Simulation summary

unsupported 5-cation-layer HfO2 (101) slab cleaved from the tetragonal P42/nmc phase, planes indexed in a 3.6 Å × 3.6 Å × 5.2 Å cell, peroxide-type O adatom coverage of 1 per 45 Å² cell on each face | one-shot HSE06 on r2SCAN+rVV10 orbitals and geometries (remark: not checked against measurements; the k-mesh can miss a band edge) | electron affinity (from the bulk band edge, mean of both faces) 2.64 eV